barium-doped HfO2, antipolar orthorhombic phase (Pbca), 6.25% of cation sites doped, 3.12% of oxygen sites vacant as compensation (in-plane cell vectors of the polar phase's (111) plane scaled by 0% biaxial strain, own orientation of lowest energy, one special quasi-random Hf30Ba2O62 cell) was studied in r²SCAN+rVV10, where its mean Bader charge of Ba equals 1.53 e, its mean Bader charge of Hf equals 2.72 e and its mean Bader charge of O equals -1.36 e.